Crystal  System  Functional  Upward displacement of the F atom at 75.3 fs [Å]
hydrogen-terminated silicon (100)-(2×1) with singly capped dimer atoms, modified by adding 0.8 × 10¹⁴ cm⁻² of HF  recoil ejection of F from the surface, 1.18 nm² slab at 0 K, outermost F with 1 bond to substrate Si, launched at 7.33 eV along the outward normal, single run  r2SCAN molecular dynamics  3.53